## Zr₄GaSi₃(110) surface (space group Cm)
r2SCAN results
surface energy: 1.68 J/m2